DFT results

At the rev-vdW-DF2//r2SCAN+rVV10 level, Ge(100)-(2×1) with one H on each dimer atom and adsorbed CH4 (associative (non-dissociative) adsorption at 0.78 nm⁻²) (remark: not checked against measurements) shows an adsorption energy (negative if bound) of -0.12 eV. At the rev-vdW-DF2 level, CO adsorbed on CoSi(100) exposing both Co and Si atoms (remark: this method missed its lab check) shows an adsorption energy E_ads (negative = bound) of -2.08 eV and a reaction energy to form it from the gases CH4, H2O and H2 of 0.67 eV. At the rev-vdW-DF2 level, Hf(OEt)4 adsorbed on bare β-Mo2N(001) (associative (non-dissociative) adsorption at 0.69 nm⁻²) (remark: the same calculation in r2SCAN+rVV10 missed its lab check; counts from the monomer, though the vapour can be largely dimers; the surface is metastable, as it has a lower form) shows an adsorption energy (negative if bound) of -3.99 eV. According to r2SCAN+rVV10, GeH4 on an amorphous SiO2 film surface with [OH] = 4.1 nm⁻² (associative (non-dissociative) adsorption at 0.69 nm⁻²) (remark: this method missed its lab check; one small patch, and a learned potential made the glass; the surface is metastable, as it has a lower form) has an adsorption energy (negative if bound) of -0.33 eV. At the rev-vdW-DF2 level, CH3Cl adsorbate on CoSi2(111), Si-terminated (remark: this method missed its lab check) shows an adsorption energy E_ads (negative = bound) of -0.29 eV and a reaction energy to form it from the gases CH4, HCl and H2 of 0.56 eV. At the rev-vdW-DF2//r2SCAN+rVV10 level, SiH2(NHtBu)2 adsorbed on a free monolayer of h-BN (associative (non-dissociative) adsorption at 0.74 nm⁻²) (remark: not checked against measurements) shows an adsorption energy (negative if bound) of -0.61 eV. At the ωB97M-V//r2SCAN+rVV10 level, Br2 on an amorphous Al2O3 film surface with [OH] = 7.2 nm⁻² (associative (non-dissociative) adsorption at 0.90 nm⁻²) (remark: not checked against measurements; one small patch, and a learned potential made the glass; the surface is metastable, as it has a lower form; a bond of the surface opens) shows an adsorption energy (negative if bound) of -0.76 eV. According to HSE06-D3//r2SCAN+rVV10, EtOH adsorbed on bare anatase TiO2(101) (associative (non-dissociative) adsorption at 0.86 nm⁻²) has an adsorption energy (negative if bound) of -1.18 eV. According to r2SCAN+rVV10//rev-vdW-DF2, Ti(CH3CH(CH3)O)4 adsorbed on Si-terminated C54-TiSi2(111) precovered with 8.8 Si per nm² (supercell area of 1.82 nm²) (remark: the same calculation in rev-vdW-DF2 missed its lab check on clean surfaces; the search may have missed a lower arrangement of the layer) has an adsorption energy E_ads (negative = bound) of -1.89 eV. At the ωB97M-V//r2SCAN+rVV10 level, CH4 adsorption on GaN(0001) covered by OH on 0.75 and H2O on 0.25 of the top Ga atoms (associative (non-dissociative) adsorption at 0.95 nm⁻²) (remark: not checked against measurements; the slab has an unscreened polarization field; the surface is metastable, as it has a lower form) shows an adsorption energy (negative if bound) of -0.15 eV. According to vdW-DF2, BMe3 adsorbed on bare Ir(111) (coverage 0.98 per nm², intact) (remark: the same calculation in r2SCAN+rVV10 missed its lab check; at best metastable, as a reacted form is lower in r2SCAN+rVV10) has an adsorption energy (negative if bound) of -0.38 eV. According to HSE06-D3//r2SCAN+rVV10, SOCl2 precursor or reactant on a fluorinated monoclinic HfO2(-111) surface with 18.3 fluorine atoms per nm² (associative (non-dissociative) adsorption at 0.76 nm⁻²) (remark: not checked against measurements; the surface is metastable, as it has a lower form; a bond of the surface opens) has an adsorption energy (negative if bound) of -0.89 eV. At the HSE06-D3//r2SCAN+rVV10 level, HI adsorbed on bare Si(100), with buckled dimers (p(2×2)) (coverage 0.85 per nm², intact) (remark: the same calculation in r2SCAN+rVV10 missed its lab check; at best metastable, as a reacted form is lower in r2SCAN+rVV10) shows an adsorption energy (negative if bound) of -0.35 eV. According to rev-vdW-DF2, COS adsorbed on bare Co(0001) (coverage 1.19 per nm², intact) (remark: the same calculation in r2SCAN+rVV10 missed its lab check; at best metastable, as a reacted form is lower in r2SCAN+rVV10) has an adsorption energy (negative if bound) of -0.46 eV. At the r2SCAN+rVV10 level, Si2H6 on β-Si3N4(0001) (6.0 F/nm², 6.0 NH/nm²) (associative (non-dissociative) adsorption at 0.67 nm⁻²) (remark: not checked against measurements) shows an adsorption energy (negative if bound) of -0.36 eV. At the rev-vdW-DF2 level, adsorbed C2H4 on the O-terminated TiN(111) surface, where O fully occupies the next N layer and every third O carries one H (associative (non-dissociative) adsorption at 1.08 nm⁻²) (remark: not checked against measurements; an idealized termination) shows an adsorption energy (negative if bound) of -0.36 eV. According to r2SCAN+rVV10//rev-vdW-DF2, AlBr adsorbate on Al3Ti(110), Al-terminated (remark: the same calculation in rev-vdW-DF2 missed its lab check) has an adsorption energy E_ads (negative = bound) of -2.55 eV and a formation energy relative to Al(s), HBr(g) and H2(g) of -1.80 eV. At the optB88-vdW//rev-vdW-DF2 level, SiCl2I2 adsorbed on Si-terminated MnP-type RhSi(011) (axes b < a < c) (remark: the same calculation in rev-vdW-DF2 missed its lab check) shows an adsorption energy E_ads (negative = bound) of -0.95 eV and an E_f (vs. HCl(g), SiH4(g), HI(g), H2(g)) of -3.90 eV. At the RPA+rSE@PBEsol//r2SCAN+rVV10 level, H2S adsorbed on the clean Cu2O(111) surface (associative (non-dissociative) adsorption at 0.81 nm⁻²) (remark: distant slab atoms move, so it may depend on the cell's size; the surface is metastable, as it has a lower form) shows an adsorption energy (negative if bound) of -1.52 eV. At the RPBE//rev-vdW-DF2 level, SiI3CH3 adsorbate on NbSi2(10-12), Si-terminated (remark: the same calculation in rev-vdW-DF2 missed its lab check; an adsorbed state has a lower form, perhaps behind a barrier) shows an adsorption energy E_ads (negative = bound) of 0.37 eV and an E_f (vs. CH4(g), SiH4(g), HI(g), H2(g)) of -1.22 eV. At the rev-vdW-DF2//r2SCAN+rVV10 level, SiMe4 adsorbed on bare Si0.5Ge0.5(100), with buckled dimers (p(2×2)) (associative (non-dissociative) adsorption at 0.82 nm⁻²) (remark: the same calculation in r2SCAN+rVV10 missed its lab check; one random arrangement of the alloy) shows an adsorption energy (negative if bound) of -0.45 eV. At the RPBE//rev-vdW-DF2 level, HF* on Si-terminated tetragonal MoSi2(112) with F* preadsorbed at 14.5 nm⁻² (supercell area of 1.24 nm²) (remark: the same calculation in rev-vdW-DF2 missed its lab check on clean surfaces; the surface itself rearranges; an adsorbed state may be short-lived; the layer has a lower arrangement that the search missed; may include a further rebuilding of the surface) shows an adsorption energy E_ads (negative = bound) of 0.08 eV and an adsorption energy difference from the bare surface (positive if weaker) of 0.17 eV. At the RPBE//rev-vdW-DF2 level, MoO2Br2 adsorbed on Mo(321) precovered with 10.8 H per nm² (1.11 nm² cell) (remark: the same calculation in rev-vdW-DF2 missed its lab check on clean surfaces; it may split as it lands; a ligand has nearly left the adsorbed molecule) shows an adsorption energy E_ads (negative = bound) of -2.65 eV. At the r2SCAN+rVV10 level, octafluorocyclobutane adsorbed on Ru(0001), with a full layer of H in fcc hollows (associative (non-dissociative) adsorption at 0.99 nm⁻²) (remark: not checked against measurements) shows an adsorption energy (negative if bound) of -0.40 eV.